In7NAs6 (R3m), -0.8% biaxial strain in the (0001) plane by DFT (r2SCAN) => lattice constant a 4.185 Å, lattice constant c 72.74 Å, density 5.723 g/cm³, mean distance to the nearest neighbour 2.529 Å, shortest distance from N to its first shell of neighbours 2.168 Å, longest distance from N to its first shell of neighbours 2.168 Å
Co3MoTi4 (P4/mmm, no. 123) by DFT (r2SCAN) => lattice constant a 3.037 Å, lattice constant c 11.82 Å, density 7.073 g/cm³, mean distance to the nearest neighbour 2.587 Å